Computed values

| Compound | Space group | Case | Theory | Remark | Result |
|---|---|---|---|---|---|
| beta-nickel hydride | - | (001) facet, 9.2 Å film | GGA-PBEsol | doubtful | average DOS within approximately ±0.2 eV of the Fermi level 0.525 states/eV per atom |
| cerium trialuminide (CeAl3) | - | (111)-cut slab, about 10 Å thick | LDA | - | average DOS within approximately ±0.2 eV of the Fermi level 1.438 states/eV per atom |
| β-MoB2 | R-3m | (11-20) surface, 7.5 Å film | GGA-PBEsol | - | average DOS within approximately ±0.2 eV of the Fermi level 0.442 states/eV per atom |
| L10 PdAu | P4/mmm, No. 123 | - | GGA-PBEsol | doubtful | average DOS within approximately ±0.2 eV of the Fermi level 0.673 states/eV per atom |
| YSc2N3 | P-3m1, No. 164 | - | GGA-PBEsol | - | average DOS within approximately ±0.2 eV of the Fermi level 0.029 states/eV per atom |
| D019 Mg3Sn | - | (0001) facet, 7.7 Å film | r²SCAN | doubtful | average DOS within approximately ±0.2 eV of the Fermi level 0.566 states/eV per atom |
| CaF2-type cobalt disilicide | - | (111) facet, 12.4 Å film | rVV10 | - | average DOS within approximately ±0.2 eV of the Fermi level 0.536 states/eV per atom |
| AuIn2 | P4/nmm | (100) surface, 7.1 Å film | GGA-PBEsol | - | average DOS within approximately ±0.2 eV of the Fermi level 0.420 states/eV per atom |
| Sc2Ni2Sn | P4/mbm, No. 127 | - | LDA | - | average DOS within approximately ±0.2 eV of the Fermi level 0.654 states/eV per atom |
| Co2Ni | P-3m1, No. 164 | (0001) facet, 12.0 Å film | r²SCAN | - | average DOS within approximately ±0.2 eV of the Fermi level 1.058 states/eV per atom; spin polarization near E_F -73.68 %; maximum local spin moment 1.954 μ_B |
| K2NiF4-type Ba2RuO4 | - | (001) facet, 13.3 Å film | GGA-PBE | - | average DOS within approximately ±0.2 eV of the Fermi level 0.661 states/eV per atom |
| Ni2In3 | - | (0001)-cut slab, about 11 Å thick, with Al for the outermost In | rVV10 | doubtful | average DOS within approximately ±0.2 eV of the Fermi level 0.383 states/eV per atom |
| face-centered cubic silver | - | - | LDA | - | average DOS within approximately ±0.2 eV of the Fermi level 0.249 states/eV per atom; average electron speed at the Fermi level 14.71 10⁵ m/s |
| HfTi2N2O | I4mm, No. 107 | (110) facet, 4.3 Å film | LDA | - | average DOS within approximately ±0.2 eV of the Fermi level 0.514 states/eV per atom |
| millerite (nickel(II) sulfide) | - | - | optB86b-vdW | - | average DOS within approximately ±0.2 eV of the Fermi level 0.471 states/eV per atom |
| NiFe | - | (101)-cut slab, about 8 Å thick | WC | - | average DOS within approximately ±0.2 eV of the Fermi level 0.931 states/eV per atom; spin polarization near E_F -61.85 %; maximum local spin moment 2.779 μ_B |